gas-phase reaction PCl2Br → PCl2 + Br
functional: PBE0-D3(BJ)
r(P-Br), leaving ligand, reactant geometry: 2.221 Å
overall Wiberg-Mayer bond order between the leaving ligand and the rest of the complex: 0.96
relaxed force constant of the dissociating bond: 199 N/m
total Bader charge of the departing ligand in the reactant complex: -0.34 e
vertical electronic dissociation energy (unrelaxed fragments): 271 kJ/mol